First-principles data

Crystal, Theory, Result
MoO(NH₂)Cl₃(ad) → MoO(NH₂)Cl₂(ad) + Cl(ad) on β-Mo₂N(001) (Mo/N-terminated), rev-vdW-DF2, Mo-Cl bond length in the transition state (breaking bond) 3.17 angstrom; magnitude of the TS imaginary frequency with the slab atoms held fixed 81 cm⁻¹; Bader charge on the adsorbate in the transition state (net) -1.46 e; change in forward activation energy on including zero-point energy -0.01 eV
elementary step MoOCl₃* + Si* → MoOCl₂* + SiCl* on Mo(110), rev-vdW-DF2, Mo-Cl bond length in the transition state (breaking bond) 4.22 angstrom; Cl-Si separation at the saddle point for the nascent bond 2.20 angstrom; magnitude of the TS imaginary frequency with the slab atoms held fixed 67 cm⁻¹; Bader charge on the adsorbate in the transition state (net) -2.08 e; change in forward activation energy on including zero-point energy -0.01 eV
splitting of surface-bound MoOCl₃ into surface-bound MoOCl₂ and one chlorine adatom on the molybdenum/silicon-terminated (110) face of tetragonal MoSi₂, rev-vdW-DF2, Mo-Cl bond length in the transition state (breaking bond) 3.37 angstrom; magnitude of the TS imaginary frequency with the slab atoms held fixed 71 cm⁻¹; Bader charge on the adsorbate in the transition state (net) -1.46 e; change in forward activation energy on including zero-point energy -0.02 eV